First-principles data

At the rev-vdW-DF2 level, transfer of the cyclo-CCHCHCHCH ligand from the Rh adatom of Rh(cyclo-CCHCHCHCH)* to the Rh(100) surface (remark: the saddle has no imaginary mode on a rigid slab) shows a Rh-C distance in the transition state (breaking bond) of 2.97 Å, a net Bader charge on the adsorbate in the transition state of -0.28 e and a zero-point correction to the forward barrier of -0.01 eV.